Task: estimate the r2SCAN meta-GGA result for an O atom (bonded to 3 In and 1 Zn; 3.77 Å from the defect) at an O vacancy holding one H (charge +1; as H on metal; the missing O was bonded to 2 Ga and 1 Zn; nearest metals Ga at 1.8 Å, Ga at 2.0 Å, Zn at 2.7 Å, Zn at 2.9 Å and Zn at 3.2 Å) in InGaZnO₄ (amorphous, quench rate = 3 K/ps) (remark: not checked against measurements; a learned potential made the glass; without the cell's charged background, about 0.2 eV higher per unit of positive charge; with the core hole its sign may differ).
Answer: initial-state O 1s binding-energy shift (relative to its element's mean in the defect-free film) 0.49 eV and initial-state O 1s binding-energy shift (relative to the same atom without the defect) 0.04 eV